Ca2Ti2SnO8 [C2/m, No. 12]; LDA+U; V/N: 12.6 A^3/atom
HfZrMo4O16 [C2], at 10 GPa; GLLB-SC; average electron effective mass: 2.84 m_e
RuNi7Ge4 [P-3m1, No. 164]; SevenNet-0 (machine-learned potential); minimum optical phonon frequency ω_min at the Γ point (imaginary modes negative): 37.76 cm⁻¹
AuGa4Sb [R-3m]; r²SCAN+SOC; V/N: 21.8 A^3/atom
MgTcF6 [R-3, No. 148]; DFT-r2SCAN (remark: doubtful: the average over energy may be far from the value at the Fermi level itself, and can even change the other way); near-Fermi-level density of states (DOS, window half-width ≈ 0.2 eV): 1.987 states/eV per atom
Ta2AuAl [I4/mmm]; DFT-HSE06; V/N: 16.7 A^3/atom
Hf3Fe4Sn [R-3m, No. 166]; MACE-MPA-0 (machine-learned potential); shear modulus (VRH average): 83.38 GPa; Young's modulus (Voigt–Reuss–Hill average): 209.3 GPa; C11: 259.3 GPa; C12: 92.47 GPa; C13: 82.33 GPa; C33: 251.4 GPa
SnV2S6 [C2/m], spins ferromagnetic; rev-vdW-DF2; V/N: 19.3 A^3/atom